{"formula": "amorphous SiO2 with 1.4 free OH per nm²", "case": "ligand transfer O* + SOF2 → O-SOF* + F*, which hands F to a top Si atom (originally bonded to 4 O), 1.45 nm² cell", "xc": "transition-state theory on ωB97M-V//r2SCAN+rVV10 with a CCSD(T) cluster correction", "remark": "not checked against measurements; one patch of a glass that a learned potential made; the site is in a strained three-membered ring; the surface is metastable, as it has a lower form", "base-10 logarithm of the forward rate per unoccupied site in s⁻¹, from the gas at 1 Torr, 150 °C": -13.3, "base-10 logarithm of the forward rate per unoccupied site in s⁻¹, from the gas at 1 Torr, 250 °C": -10.6, "base-10 logarithm of the forward rate per unoccupied site in s⁻¹, from the gas at 1 Torr, 350 °C": -8.8, "log10 k (k in s⁻¹) at 150 °C, starting from the adsorbed state": -6.9, "log10 k (k in s⁻¹) at 250 °C, starting from the adsorbed state": -3.3, "log10 k (k in s⁻¹) at 350 °C, starting from the adsorbed state": -0.9}
{"formula": "Si3N4 (amorphous, surface F: 4.3 nm⁻², surface NH: 4.3 nm⁻²)", "case": "etch step (*N)2(*NH)SiF + COF2(g) → (*N)2SiF2 + *NH(COF) (COF2 breaking the Si-N back bond (to *NH)), Si site with initial bond lengths Si-F 1.59 Å and Si-N 1.69, 1.80, 1.84 Å, breaking the 1.69 Å bond, 1.16 nm² cell", "xc": "transition-state theory on RPBE//r2SCAN+rVV10", "remark": "r2SCAN+rVV10 missed its lab check on barriers; its edge-sharing tetrahedra may be unusually reactive; one patch of a glass that a learned potential made; one site of one small amorphous model; the path runs on past a lower adduct; the surface is metastable, as it has a lower form", "log10 of the forward rate per vacant site (s⁻¹) from the gas at a reactant partial pressure of 1 Torr and 25 °C": -39.6, "log10 of the forward rate per vacant site (s⁻¹) from the gas at a reactant partial pressure of 1 Torr and 250 °C": -22.4, "log10 of the forward rate per vacant site (s⁻¹) from the gas at a reactant partial pressure of 1 Torr and 600 °C": -13.2}